An O atom (bonded to 1 In and 2 Zn; to 2 In and 2 Zn without the defect; 2.69 Å from the defect) at an O vacancy (charge +2; the missing O was bonded to 4 Zn; nearest metals Zn at 2.0 Å, Zn at 2.1 Å, Zn at 2.1 Å, Zn at 2.3 Å and Ga at 3.3 Å) in amorphous In-Ga-Zn oxide (In:Ga:Zn = 5:1:6) was studied in DFT-r2SCAN (remark: such values missed their lab check; a learned potential made the glass), where its NQCC C_Q for ¹⁷O equals -5.09 MHz and its electric-field-gradient (EFG) asymmetry η equals 0.60.
Within HSE06 on r2SCAN geometries, an O atom (bonded to 3 In; to 4 In without the defect; 2.16 Å from the defect) at an O vacancy holding one H (charge +1; as H on metal; the missing O was bonded to 3 In; nearest metals In at 1.9 Å, In at 2.3 Å, In at 2.6 Å, Zn at 3.3 Å and Zn at 3.3 Å) in amorphous In-Zn-O with In:Zn = 1:1 (remark: such values missed their lab check; a learned potential made the glass; includes a lasting rearrangement of the glass) is found to have a NQCC C_Q for ¹⁷O of 6.43 MHz.
An O atom (bonded to 3 In at 2.03 to 2.13 Å) in amorphous In-Zn-O with In:Zn = 2:1 (defect-free, melt-quenched sample 6) was studied in r2SCAN with semicore states (remark: such values missed their lab check; a learned potential made the glass), where its NQCC C_Q for ¹⁷O equals 4.86 MHz.
An O atom (bonded to 3 In; to 4 In without the defect; 2.21 Å from the defect) at an O vacancy (charge +2; the missing O was bonded to 4 In; nearest metals In at 2.3 Å, In at 2.7 Å, In at 2.7 Å, In at 2.9 Å and In at 3.5 Å) in amorphous In-Zn-O with In:Zn = 5:1 was studied in DFT-r2SCAN (remark: such values missed their lab check; a learned potential made the glass; includes a lasting rearrangement of the glass), where its NQCC C_Q for ¹⁷O equals 4.11 MHz and its electric-field-gradient (EFG) asymmetry η equals 0.75.
An O atom (bonded to 1 In and 2 Ga at 1.86 to 2.13 Å) in amorphous In-Ga oxide (In:Ga = 1:2) (defect-free, quenched sample 8) was studied in r2SCAN with semicore states (remark: such values missed their lab check; a learned potential made the glass), where its NQCC C_Q for ¹⁷O equals 5.36 MHz.
Within DFT-r2SCAN, an O atom (bonded to 3 In; 3.43 Å from the defect) at an O vacancy (charge +2; the missing O was bonded to 1 In, 2 Ga and 1 Zn; nearest metals In at 2.3 Å, Zn at 2.4 Å, Ga at 2.6 Å, Ga at 2.7 Å and Ga at 3.1 Å) in amorphous oxide with a metal composition of In:Ga:Zn = 3:2:1 (remark: such values missed their lab check; a learned potential made the glass) is found to have a NQCC C_Q for ¹⁷O of 5.30 MHz and an electric-field-gradient (EFG) asymmetry η of 0.47.
An O atom (bonded to 1 In, 1 Ga and 1 Zn; 2.87 Å from the defect) at an O vacancy holding one H (charge +1; as H on metal; the missing O was bonded to 1 Ga and 2 Zn; nearest metals Ga at 1.8 Å, Zn at 1.9 Å, Zn at 2.1 Å, Zn at 2.9 Å and Ga at 3.3 Å) in amorphous oxide with a metal composition of In:Ga:Zn = 2:1:3 was studied in HSE06 on r2SCAN geometries (remark: such values missed their lab check; a learned potential made the glass), where its NQCC C_Q for ¹⁷O equals 4.27 MHz.
Within LAK on r2SCAN geometries, an O atom (bonded to 2 Ga and 1 Zn; 2.57 Å from the defect) at an O vacancy with one H 2.5 Å away (charge -1; as H on metal; the missing O was bonded to 1 Ga and 2 Zn; the metals nearest to the vacant site are Zn at 1.3 Å, Ga at 1.7 Å, Ga at 2.8 Å, Zn at 2.9 Å and Zn at 3.4 Å) in amorphous oxide with a metal composition of In:Ga:Zn = 1:3:6 (remark: such values missed their lab check; a learned potential made the glass; metals trap two of the electrons, and in HSE06 such forms are almost never as stable as charge +1) is found to have a NQCC C_Q for ¹⁷O of 4.91 MHz.
An O atom (bonded to 3 Ga; 3.76 Å from the defect) at interstitial H (charge +1; as a hydroxyl; nearest metals Ga at 2.4 Å, Zn at 2.5 Å, Zn at 2.6 Å, Ga at 2.7 Å and Ga at 3.0 Å) in amorphous Ga-Zn-O with Ga:Zn = 2:1 was studied in LAK on r2SCAN geometries (remark: such values missed their lab check; a learned potential made the glass; includes a lasting rearrangement of the glass), where its NQCC C_Q for ¹⁷O equals 4.42 MHz.
Within r2SCAN with semicore states, an O atom (bonded to 3 Ga at 1.82 to 1.97 Å) (the lower in coupling of 2 such) in amorphous In-Ga-O with In:Ga = 1:5 (defect-free, melt-quenched sample 7) (remark: such values missed their lab check; a learned potential made the glass; the sign means little, as η is near 1) is found to have a NQCC C_Q for ¹⁷O of -5.22 MHz.
An O atom (bonded to 1 In and 2 Ga; 3.34 Å from the defect) at an O vacancy (charge 0; the missing O was bonded to 3 In and 1 Ga; nearest metals In at 1.5 Å, In at 2.4 Å, Ga at 2.5 Å, In at 2.6 Å and In at 2.8 Å) in amorphous In-Ga oxide (In:Ga = 3:1) was studied in HSE06 on r2SCAN geometries (remark: such values missed their lab check; a learned potential made the glass; it may ionize in a larger cell; includes a lasting rearrangement of the glass), where its NQCC C_Q for ¹⁷O equals 5.87 MHz.
Within HSE06 on r2SCAN geometries, an O atom (neighbours Ga at 1.80 Å (which has 3 O), Ga at 1.93 Å (4 O), Ga at 1.99 Å (5 O); 2.01 Å from the defect) at an O vacancy holding one H (charge +1; as H on metal; the missing O was bonded to 3 Ga and 1 Zn; nearest metals Ga at 1.7 Å, Ga at 2.1 Å, Ga at 2.3 Å, Zn at 2.8 Å and Ga at 3.5 Å) in amorphous Ga-Zn-O with Ga:Zn = 5:1 (remark: such values missed their lab check; a learned potential made the glass) is found to have a NQCC C_Q for ¹⁷O of 5.55 MHz and an electric-field-gradient (EFG) asymmetry η of 0.42.
Within DFT-r2SCAN, an O atom (bonded to 3 Ga; 2.98 Å from the defect) at an O vacancy (charge 0; the missing O was bonded to 3 Ga; nearest metals Ga at 1.5 Å, Ga at 1.7 Å, Ga at 2.5 Å, Ga at 3.3 Å and Ga at 3.5 Å) in amorphous oxide with a metal composition of In:Ga:Zn = 1:4:1 (remark: such values missed their lab check; a learned potential made the glass) is found to have a NQCC C_Q for ¹⁷O of 4.73 MHz and an electric-field-gradient (EFG) asymmetry η of 0.45.
An O atom (bonded to 1 In, 1 Ga and 1 Zn; 3.40 Å from the defect) at an O vacancy holding one H (charge +1; as H on metal; the missing O was bonded to 2 In and 2 Ga; nearest metals Ga at 1.9 Å, In at 2.3 Å, Ga at 2.5 Å, In at 2.8 Å and Ga at 3.6 Å) in amorphous oxide with a metal composition of In:Ga:Zn = 2:3:1 was studied in LAK on r2SCAN geometries (remark: such values missed their lab check; a learned potential made the glass), where its NQCC C_Q for ¹⁷O equals 4.29 MHz.
Within DFT-r2SCAN, an O atom (bonded to 3 In and 1 Zn; 3.97 Å from the defect) at interstitial H (charge -1; as a hydroxyl; nearest metals Zn at 2.4 Å, In at 2.7 Å, In at 2.8 Å, In at 2.8 Å and Ga at 3.4 Å) in amorphous In-Ga-Zn oxide (In:Ga:Zn = 4:2:3) (remark: such values missed their lab check; a learned potential made the glass; it may ionize in a larger cell; metals trap two of the electrons, and in HSE06 such forms are almost never as stable as charge +1; includes a lasting rearrangement of the glass; the sign means little, as η is near 1) is found to have a NQCC C_Q for ¹⁷O of -1.68 MHz and an electric-field-gradient (EFG) asymmetry η of 0.94.
Within LAK on r2SCAN geometries, an O atom (bonded to 1 In, 1 Ga and 2 Zn; 2.98 Å from the defect) at an O vacancy holding one H (charge -1; as H on metal; the missing O was bonded to 2 In and 2 Zn; nearest metals Zn at 1.9 Å, In at 2.1 Å, Zn at 2.7 Å, In at 3.0 Å and Ga at 3.2 Å) in amorphous In-Ga-Zn oxide (In:Ga:Zn = 1:1:2) (remark: such values missed their lab check; a learned potential made the glass; metals trap two of the electrons, and in HSE06 such forms are almost never as stable as charge +1) is found to have a NQCC C_Q for ¹⁷O of -2.07 MHz.
An O atom (bonded to 2 In and 2 Zn; 2.60 Å from the defect) at an O vacancy (charge +2; the missing O was bonded to 2 In and 2 Zn; nearest metals Zn at 2.2 Å, In at 2.5 Å, In at 2.6 Å, Zn at 2.7 Å and Zn at 3.1 Å) in amorphous In-Zn-O with In:Zn = 1:2 was studied in HSE06 on r2SCAN geometries (remark: such values missed their lab check; a learned potential made the glass), where its NQCC C_Q for ¹⁷O equals -2.69 MHz.
An O atom (bonded to 4 Zn; 3.50 Å from the defect) at interstitial H (charge -1; as H on metal; nearest metals Zn at 1.7 Å, Zn at 1.7 Å, Zn at 2.2 Å, Zn at 2.8 Å and Zn at 3.4 Å) in amorphous Ga-Zn oxide (Ga:Zn = 1:5) was studied in HSE06 on r2SCAN geometries (remark: such values missed their lab check; a learned potential made the glass; usually not the lowest form at this charge), where its NQCC C_Q for ¹⁷O equals -1.58 MHz.
An O atom (bonded to 2 In and 1 Zn; 3.18 Å from the defect) at interstitial H (charge +1; as a hydroxyl; nearest metals In at 2.6 Å, In at 2.6 Å, In at 2.6 Å, Ga at 2.7 Å and In at 2.8 Å) in amorphous oxide with a metal composition of In:Ga:Zn = 3:1:1 was studied in HSE06 on r2SCAN geometries (remark: such values missed their lab check; a learned potential made the glass; includes a lasting rearrangement of the glass), where its NQCC C_Q for ¹⁷O equals 5.60 MHz.
Within LAK on r2SCAN geometries, an O atom (bonded to 2 Ga and 1 Zn; 2.46 Å from the defect) at interstitial H (charge +1; as a hydroxyl; nearest metals Zn at 2.4 Å, Zn at 2.4 Å, Zn at 2.4 Å, Zn at 2.7 Å and Ga at 2.7 Å) in amorphous Ga-Zn-O with Ga:Zn = 1:1 (remark: such values missed their lab check; a learned potential made the glass) is found to have a NQCC C_Q for ¹⁷O of 4.69 MHz.
An O atom (bonded to 3 In and 1 Ga; 2.37 Å from the defect) at an O vacancy holding one H (charge -1; as H on metal; the missing O was bonded to 2 In and 1 Ga; nearest metals Ga at 1.6 Å, In at 1.6 Å, In at 2.8 Å, Ga at 3.2 Å and Zn at 3.5 Å) in amorphous In-Ga-Zn oxide (In:Ga:Zn = 2:1:2) was studied in HSE06 on r2SCAN geometries (remark: such values missed their lab check; a learned potential made the glass; it may ionize in a larger cell; metals trap two of the electrons, and in HSE06 such forms are almost never as stable as charge +1), where its NQCC C_Q for ¹⁷O equals -1.29 MHz.
Within DFT-r2SCAN, an O atom (bonded to 3 Ga; 2.23 Å from the defect) at interstitial H (charge -1; as H on metal; nearest metals Ga at 1.5 Å, Ga at 2.6 Å, Ga at 2.6 Å, Ga at 2.7 Å and Ga at 3.4 Å) in amorphous Ga2O3 (remark: such values missed their lab check; a learned potential made the glass; usually not the lowest form at this charge) is found to have a NQCC C_Q for ¹⁷O of 4.93 MHz and an electric-field-gradient (EFG) asymmetry η of 0.76.
An O atom (bonded to 2 In and 1 Ga; 3.82 Å from the defect) at interstitial H (charge -1; as a hydroxyl; nearest metals Ga at 2.4 Å, In at 2.7 Å, In at 2.8 Å, Ga at 3.0 Å and Ga at 3.1 Å) in amorphous In-Ga oxide (In:Ga = 1:1) was studied in DFT-r2SCAN (remark: such values missed their lab check; a learned potential made the glass; it may ionize in a larger cell; metals trap two of the electrons, and in HSE06 such forms are almost never as stable as charge +1), where its NQCC C_Q for ¹⁷O equals 4.86 MHz and its electric-field-gradient (EFG) asymmetry η equals 0.42.
Within LAK on r2SCAN geometries, an O atom (bonded to 2 Ga and 1 Zn at 1.86 to 2.10 Å) in amorphous Ga-Zn-O with Ga:Zn = 1:2 (defect-free, melt-quenched sample 6) (remark: such values missed their lab check; a learned potential made the glass) is found to have a NQCC C_Q for ¹⁷O of 5.88 MHz.